clean (110) facet of Mo, reaction MoO2Cl2 → MoO2Cl* + Cl* at a full inhibitor layer of 3-hexyne (bound by hexyne → C6H9* + ½ H2; 3.3 per nm²), less one molecule per cell,, slab cell with a surface area of 1.54 nm² by r2SCAN+rVV10 (remark: not checked against measurements; other bonds change too) => reaction energy (from the separated reactants to the adsorbed products) -4.83 eV
reaction of SiF3(SnH3) with H2O2 in water to give SiF3(OSnH3) and H2O, pure water as a continuum only, non-dissociated solutes at 1 mol/L by ωB97M-V/C-PCM//B3LYP-D4 (remark: checked against only a few measurements) => Gibbs energy of reaction at 25 °C -468.8 kJ/mol
monoclinic (P21/c) ZrO2 with Yb on 18.8% of the cation sites and compensating vacancies on 4.69% of the O sites, stress-free, one quasi-random Zr26Yb6O61 cell by LDA (remark: the monoclinic phase is strongly distorted) => mean static permittivity (at fixed strain) 19.4, lowest principal static permittivity (at fixed strain) 17.6, middle principal static permittivity (at fixed strain) 19.4, highest principal static permittivity (at fixed strain) 21.1
a-In-Ga-Zn-O (In:Ga:Zn = 3:2:1) containing an O_i defect, charge -2, as an oxide ion, with O bonded to Ga at 1.88 Å, Ga at 1.97 Å, In at 2.14 Å by r²SCAN (remark: a learned potential made the glass) => highest harmonic wavenumber of the defect's atoms, with the host held 568 cm-1, Bader charge of that O -1.31 e
gas-phase dissociation acnac → CH3C(O)CHC(CH3)NCH2 + H, parent molecule: the neutral radical of the 4-methylamino-3-penten-2-onato ligand by B2GP-PLYP-D3(BJ)//ωB97X-D3(BJ) (remark: not checked against measurements) => bond dissociation energy at 0 K 1.77 eV
reaction 1/2 [NiCl2]2(g) + 6 SiH2I2(g) → NiSi2(s) + 3 SiI4(g) + SiCl2(g) + 6 H2(g) by r2SCAN+rVV10//rev-vdW-DF2 (remark: this method missed its lab check, putting depositions too far uphill) => electronic reaction energy -1.71 eV, reaction free energy with each gas at 1 bar (200 °C) -3.11 eV, reaction free energy with each gas at 1 bar (300 °C) -3.35 eV, reaction free energy with each gas at 1 bar (400 °C) -3.61 eV
non-crystalline In–Ga–Zn oxide with [In]:[Ga]:[Zn] = 3:1:2, O atom (bonded to 2 Ga and 2 Zn; 3.57 Å from the defect) at an O vacancy holding two H (charge 0; as two H on metals; the missing O was bonded to 2 In, 1 Ga and 1 Zn; nearest metals In at 2.1 Å, In at 2.1 Å, Ga at 2.3 Å, Zn at 2.8 Å and Ga at 3.3 Å) by r²SCAN (remark: not checked against measurements; a learned potential made the glass; includes a lasting rearrangement of the glass; with the core hole its sign may differ) => initial-state O 1s binding-energy shift (relative to its element's mean in the defect-free film) 0.61 eV, initial-state O 1s binding-energy shift (relative to the same atom without the defect) 0.17 eV
clean (0001) facet of Ru, reaction Ru(cymene)(chd) → C16H21Ru* + H* (by C-H scission; Ru(cymene)(chd) = (1,3-cyclohexadiene)(p-cymene)ruthenium) at a full inhibitor layer of aniline (bound by aniline → C6H6N* + ½ H2; 1.9 per nm²), less one molecule per cell,, slab cell with a surface area of 1.57 nm² by r2SCAN+rVV10 => reacting C-H distance at the transition state 1.53 Å, reacting H-Ru distance at the transition state 1.65 Å, reacting C-Ru distance at the transition state 2.14 Å
reduced-density amorphous InGaZnO4 (ρ = 4.75 g cm⁻³), O atom (bonded to 1 In and 2 Zn; 4.00 Å from the defect) at an O vacancy holding two H (charge +2; as one H on metal and a hydroxyl; the missing O was bonded to 2 In, 1 Ga and 1 Zn; nearest metals Ga at 1.9 Å, In at 2.2 Å, In at 2.6 Å, Zn at 2.6 Å and Zn at 3.5 Å) by r²SCAN (remark: such values missed their lab check; a learned potential made the glass) => quadrupole coupling C_Q of ¹⁷O 4.95 MHz, field-gradient asymmetry η 0.82
non-crystalline In–Ga–Zn oxide with [In]:[Ga]:[Zn] = 10:1:1, O atom (bonded to 3 In; 2.94 Å from the defect) at interstitial H (charge +1; as a hydroxyl; nearest metals Zn at 2.2 Å, In at 2.5 Å, In at 2.6 Å, In at 2.7 Å and In at 2.9 Å) by HSE06 on r2SCAN geometries (remark: such values missed their lab check; a learned potential made the glass; the sign means little, as η is near 1) => quadrupole coupling C_Q of ¹⁷O 5.05 MHz
zinc-blende InP (space group F-43m), La on In's site, neutral, 1e20 defects/cm³, 300 K, relaxation-time approximation by PBEsol (partly with r2SCAN force constants) + T-matrix and Boltzmann transport (remark: the same calculation in r2SCAN missed its lab check; from a small supercell, whose images affect the defect strongly) => phonon frequency (below which 50% of the heat is carried) 1.6 THz, phonon mean free path (below which 50% of the heat is carried) 160 nm
gas-phase dissociation ZrCl2(OtBu) → ZrCl2 + OtBu by r2SCAN-D4//ωB97X-D3(BJ) (remark: not checked against measurements) => bond dissociation energy at 0 K 5.25 eV